DFT results

- a-InGaZnO (In:Ga:Zn = 2:3:1), O atom (bonded to 2 Ga; to 2 In and 1 Ga without the defect; 1.82 Å from the defect) at an O vacancy (charge +2; the missing O was bonded to 2 Ga and 1 Zn; nearest metals Ga at 1.7 Å, Ga at 2.3 Å, Zn at 2.5 Å, Ga at 3.4 Å and Zn at 3.7 Å): r2SCAN meta-GGA (remark: such values missed their lab check; a learned potential made the glass; includes a lasting rearrangement of the glass; the sign means little, as η is near 1) ¹⁷O quadrupolar coupling constant C_Q 6.10 MHz, EFG tensor asymmetry 0.92